| Formula | Space group | System | Method | Remark | Result |
|---|---|---|---|---|---|
| rhombohedral Cu3CaSi3GeO12 | R-3, rhombohedral | - | PBEsol+DMFT | - | calculated band gap Eg 3.69 eV |
| monoclinic Mo2S3Te | P2/m, monoclinic | two-dimensional (2D) nanosheet, 1 layer thick | rVV10 | doubtful | ionization energy 6.11 eV |
| monoclinic Cr2Ti2C3(001) slab | C2/m, monoclinic | 9.6-Å-thick slab | r²SCAN | doubtful | spin polarization around the Fermi energy 36.55 %; highest spin moment of any atom 2.127 μB |
| trigonal MoZrCN | P3, trigonal | - | revTPSS | - | DOS within ~0.4 eV of EF 0.462 states/eV per atom |
| trigonal Ru6NbTa2Ti3 | P-3m1, trigonal | neutral Nb-on-Ru antisite defect (next to 1 Nb, 3 Ta and 4 Ti), 36-atom host supercell | OFR2 | - | DOS within ~0.4 eV of EF 0.839 states/eV per atom |
| tetragonal Ag2BeSiSe4 | I-4, tetragonal | - | r²SCAN | - | a-axis length 5.907 Å; lattice parameter c 10.24 Å |
| trigonal AgNbTaS4 | P3m1, trigonal | - | HSE03+SOC | - | calculated band gap Eg 0.00 eV |
| trigonal WTaSSe3 | P-3m1, trigonal | neutral interstitial Cu, 36-atom host supercell | optB88-vdW | - | DOS within ~0.4 eV of EF 0.408 states/eV per atom |
| monoclinic ZnN6 | C2, monoclinic | N-site Si (site 6 of 8), site fraction 1/48 | r²SCAN | doubtful | calculated largest spacing between adjacent energy levels near the Fermi level 1.474 eV |
| monoclinic SnTiHfS6 | Cm, monoclinic | neutral interstitial F, 27-atom host supercell | r²SCAN+rVV10+SOC | - | calculated largest spacing between adjacent energy levels near the Fermi level 0.684 eV; calculated energy gap between occupied and unoccupied states 0.000 eV |
| monoclinic BiRuAs | P2_1/c, monoclinic | - | PBEsol | - | V/N 20.8 Å3/atom |
| cubic Ga2Ti3N(001) slab | P4_132, cubic | 6.8-Å-thick slab | r²SCAN | - | nearest-neighbor distance averaged over all atoms 2.178 Å; slab thickness d between the centres of the outermost atoms 6.071 Å; minimum nearest-neighbour distance 1.865 Å |
| CaTiF6 | C2/m | (010) surface, 11.6 Å film | HISS | - | electron affinity χ 4.15 eV |
| Ni5Fe4 | - | (100) slab, t_film ≈ 11 Å, surface ∥ parent {110}_cubic | PBEsol | - | a-axis length 3.431 Å; unit-cell parameter b 7.524 Å; nearest-neighbor distance averaged over all atoms 2.418 Å; thickness d from the bottommost to the topmost atom 9.985 Å |
| AlB2-type TiB2 | - | Ti-site Cd, site fraction 1/8 | LAK | doubtful: it includes the strain energy of another functional's geometry | substitution energy 6.87 eV |
| monoclinic Cd5STe4(010) slab | Cm, monoclinic | 6.8-Å-thick slab | N12 | - | ionization energy 5.12 eV |